Calculated properties

tetragonal magnesium gallium vanadium oxide (MgGaVO₄) (P4₁22, tetragonal) (temp. 300 K) was studied in r²SCAN+U, where its lattice thermal conductivity within one 100 nm grain (a) equals 13 W/(m K), its lattice thermal conductivity within one 100 nm grain (b) equals 13 W/(m K) and its lattice thermal conductivity within one 100 nm grain (c) equals 12 W/(m K).